DFT results

DFT (r2SCAN) predicts that mercurous oxide (Hg2O) (space group Pn-3m, No. 224) (in the unit cell of Ag2O) has a frequency of the lowest Γ-point optical mode (negative values denote imaginary frequencies) of -104.8 cm-1.
DFT (r2SCAN) gives Co2GeSi (space group P21) (+2.4% uniaxial strain along [001], other dimensions held) a frequency of the lowest Γ-point optical mode (negative values denote imaginary frequencies) of 113.4 cm-1.
rigid-ion Morse (force field) gives ordered Mg0.75Zn0.25O (space group Cmmm, No. 65) (-1.6% axial strain in the [010] direction) a frequency of the lowest Γ-point optical mode (negative values denote imaginary frequencies) of 163.2 cm-1.
PW91 gives white tin (tin) (under biaxial strain of -2% in the (001) plane) a frequency of the lowest Γ-point optical mode (negative values denote imaginary frequencies) of 49.92 cm-1.
DFT (LDA) predicts that rhombohedral molybdenum(IV) sulfide has a frequency of the lowest Γ-point optical mode (negative values denote imaginary frequencies) of 294.7 cm-1.
MACE-MPA-0 (machine-learned potential) predicts that MgB2HfO6 (space group R-3) has a frequency of the lowest Γ-point optical mode (negative values denote imaginary frequencies) of 151.2 cm-1.
SevenNet-l3i5 (machine-learned potential) predicts that lithium tungsten oxide (Li2WO4) (space group Fd-3m, No. 227) has a frequency of the lowest Γ-point optical mode (negative values denote imaginary frequencies) of 88.36 cm-1.
GFN1-xTB (tight binding) gives indium(III) arsenide (InAs) (space group Pa-3, No. 205) a frequency of the lowest Γ-point optical mode (negative values denote imaginary frequencies) of -27.04 cm-1.
DFT-PBE gives SrHfSb2Te2 (space group P4mm) (-2.25% biaxial strain in the (100) plane) a frequency of the lowest Γ-point optical mode (negative values denote imaginary frequencies) of 37.41 cm-1.
DFT (r2SCAN) predicts that C54 RuAl2 (+2% axial strain in the [100] direction) has a frequency of the lowest Γ-point optical mode (negative values denote imaginary frequencies) of 122.0 cm-1.
DFT-PBEsol gives PdAuSn8 (space group C222) a frequency of the lowest Γ-point optical mode (negative values denote imaginary frequencies) of 37.90 cm-1.
MACE-MPA-0 (machine-learned potential) gives Ti5NbO10 (space group Amm2) a frequency of the lowest Γ-point optical mode (negative values denote imaginary frequencies) of 36.08 cm-1.
PET-MAD-S 1.6 (machine-learned potential) predicts that InPb2VO6 (space group Amm2) has a frequency of the lowest Γ-point optical mode (negative values denote imaginary frequencies) of 50.08 cm-1.
DFT (r2SCAN) gives Ca4SbBiO (space group I4mm) a frequency of the lowest Γ-point optical mode (negative values denote imaginary frequencies) of 70.46 cm-1.
DFT-PBEsol predicts that TiSi2O6 (space group C222) (-0.75% biaxial strain in the (001) plane) has a frequency of the lowest Γ-point optical mode (negative values denote imaginary frequencies) of -65.66 cm-1, an average high-frequency dielectric constant of 2.768 and a direction-averaged n(0) of 1.664.
MACE-MPA-0 (machine-learned potential) predicts that AgGaOS (space group R3m, No. 160) has a frequency of the lowest Γ-point optical mode (negative values denote imaginary frequencies) of -72.74 cm-1.
DFT-PBEsol predicts that ordered In0.5Ga0.5Sb (space group P3m1, No. 156) (under biaxial strain of -2% in the (0001) plane) has a frequency of the lowest Γ-point optical mode (negative values denote imaginary frequencies) of 28.81 cm-1.
SevenNet-l3i5 (machine-learned potential) predicts that PbSc2NbO6 (space group R32, No. 155) has a frequency of the lowest Γ-point optical mode (negative values denote imaginary frequencies) of -223.2 cm-1.
DFT (LDA) predicts that K2ClF (space group P4/mmm, No. 123) has a frequency of the lowest Γ-point optical mode (negative values denote imaginary frequencies) of -81.39 cm-1.
GFN1-xTB (tight binding) predicts that ordered In0.5Al0.5P0.5As0.5 (space group R3m, No. 160) (under biaxial strain of +1% in the (0001) plane) has a frequency of the lowest Γ-point optical mode (negative values denote imaginary frequencies) of 15.18 cm-1.
GFN1-xTB (tight binding) gives zirconium diselenide (ZrSe2) (space group P-3m1, No. 164) (-4.5% axial strain in the [11-20] direction) (remark: doubtful: it relaxed to a cell whose proportions differ from the given one's by over 8%) a frequency of the lowest Γ-point optical mode (negative values denote imaginary frequencies) of 125.7 cm-1.
DFT-PBEsol gives ordered Cs0.5K0.5Br (space group P-3m1, No. 164) (under biaxial strain of +1.5% in the (0001) plane) a frequency of the lowest Γ-point optical mode (negative values denote imaginary frequencies) of 50.34 cm-1 and an average high-frequency dielectric constant of 2.637.
DFT (r2SCAN) gives TaNiSi (space group F-43m, No. 216) a frequency of the lowest Γ-point optical mode (negative values denote imaginary frequencies) of 237.1 cm-1.
GFN1-xTB (tight binding) predicts that Ga2AlAs3 (space group P3m1, No. 156) (under biaxial strain of +1.6% in the (0001) plane) has a frequency of the lowest Γ-point optical mode (negative values denote imaginary frequencies) of 44.86 cm-1.
DFT-PBE predicts that LaYTa2O8 (space group C2, No. 5) has a frequency of the lowest Γ-point optical mode (negative values denote imaginary frequencies) of 97.11 cm-1.
SevenNet-0 (machine-learned potential) gives TiCoAl2 (space group I4/mmm, No. 139) a frequency of the lowest Γ-point optical mode (negative values denote imaginary frequencies) of -95.90 cm-1.
DFT-PBEsol predicts that Co2GaAl (space group P4/mmm) (+3% uniaxial strain along [110], other dimensions held) has a frequency of the lowest Γ-point optical mode (negative values denote imaginary frequencies) of 172.1 cm-1.
DFT-PBE gives wurtzite MgTe (space group P63mc) (+1.5% biaxial strain in the (0001) plane, other dimensions held) a frequency of the lowest Γ-point optical mode (negative values denote imaginary frequencies) of 41.45 cm-1.
PET-MAD-S 1.6 (machine-learned potential) gives Hf2VCN2 (space group Immm) a frequency of the lowest Γ-point optical mode (negative values denote imaginary frequencies) of 132.4 cm-1.
MACE-MPA-0 (machine-learned potential) gives marcasite-type ruthenium diarsenide (space group Pnnm, No. 58) a frequency of the lowest Γ-point optical mode (negative values denote imaginary frequencies) of 117.2 cm-1.
PBE+D3 gives SrPbAsI (space group Pmm2, No. 25) a frequency of the lowest Γ-point optical mode (negative values denote imaginary frequencies) of -27.49 cm-1.
SevenNet-0+D3(BJ) (machine-learned potential) gives MgSc2ZrO6 (space group P4/mmm) a frequency of the lowest Γ-point optical mode (negative values denote imaginary frequencies) of -277.5 cm-1.